Calculated properties

hybrid DFT (HSE06) predicts that a sheet of GaTe (+3% biaxial strain in its plane) has a theoretical band-gap energy of 1.93 eV.
PET-OMat-S (machine-learned potential) predicts that Hf4AlN3 in P63/mmc (remark: without LO-TO splitting) has an ω_max(Γ) of 538 cm⁻¹.
DFT (r2SCAN) gives CaZn2 in P6/mmm (+1% biaxial strain in the (0001) plane) a theoretical band-gap energy of 0.00 eV.
DFT (PBE) gives Ga4PAs2Sb in Cm a theoretical band-gap energy of 0.00 eV.
DFT (PBEsol) gives Pb5Ge2Si5 in P3m1 a density of states N(E) averaged over approximately E_F ± 0.4 eV of 0.346 states/eV per atom.
PBE+D3(BJ) predicts that Ga8Se7S in P3m1 has a directional harmonic mean hole mass ⟨1/m_h*⟩⁻¹ of 0.230 m_e.
DFT-LDA predicts that VZrHfTe6 in P3m1 (remark: doubtful: it includes the strain energy of another functional's geometry) has an E_f of -0.65 eV per atom.
DFT (r2SCAN) predicts that Ge2SeTe in P21/m (+3.6% [010]/[100] shear strain) has a theoretical minimum direct energy gap of 0.363 eV.
SevenNet-l3i5 (machine-learned potential) gives PdCo3Ge2Si2 in Pm (remark: doubtful: it relaxed to a cell whose proportions differ from the given one's by over 8%; without LO-TO splitting) an ω_max(Γ) of 372 cm⁻¹.
DFT (PBEsol) predicts that Sr3Zr2O7 in I4/mmm has a mean atomic volume of 14.8 Å³ per atom.
DFT (r2SCAN) predicts that Pd2GeSi in Pmc21 (remark: doubtful: it includes the strain energy of another functional's geometry) has an E_f of -0.45 eV per atom.
DFT (PBE) predicts that ScGaN2 in R-3m (-0.5% biaxial strain in the (0001) plane) has a cell length a of 3.126 Å, a unit-cell parameter c of 14.98 Å, a density of 5.605 g/cm3, an average nearest-neighbor distance of 2.182 Å, a distance from scandium to the closest atom in its first coordination shell of 2.221 Å and a maximum distance from Sc to its first-shell neighbors of 2.221 Å.
SevenNet-l3i5+D3(BJ) (machine-learned potential) gives lanthanum yttrium oxide in P3m1 (-1% (10-10) biaxial strain) (remark: without LO-TO splitting) an ω_max(Γ) of 487 cm⁻¹.
BLYP predicts that perovskite sodium antimonate (relaxed from Pna2_1) (remark: doubtful: it includes the strain energy of another functional's geometry) has a total energy with respect to the Pnma structure of 0.01 meV per atom.
MACE-MPA-0 (machine-learned potential) gives InGaNAs in P3m1 an elastic constant C44 of 25.96 GPa, a VRH Poisson's ratio of 0.345, a polycrystalline longitudinal sound velocity of 4.421 km s⁻¹, a polycrystalline transverse sound velocity of 2.151 km s⁻¹ and a Debye temperature from elastic constants of 266.1 K.
DFT (PBE) gives Pt4Ru in I4/mmm (+0.75% (001) biaxial strain) a mean in-plane stress σ_∥ (positive = tensile) of 2.479 GPa.